Computed values

near-interface H-decorated P_Si defect in the polar-face SiO2/4H-SiC stack, d = 0.8 Å into 4H-SiC, interface 1: SiO2/Si-face 4H-SiC(0001) by HISS (remark: one site in one model; its depth differs with its charge; the same calculation in HSE06 missed its lab check) => E(+1/0) − EV in terms of the 4H-SiC valence band edge 3.19 eV